[r2SCAN+rVV10] Fm-3m Cu(110)/I4₁/a NbO₂(100) junction: minimum interfacial distance = 1.91 Å, interface dipole (ID) = 0.58 eV
[r2SCAN+rVV10] Fm-3m PtSn₂(111)/P4/nmm SnO(001) junction: minimum interfacial distance = 3.11 Å, interface dipole (ID) = 0.27 eV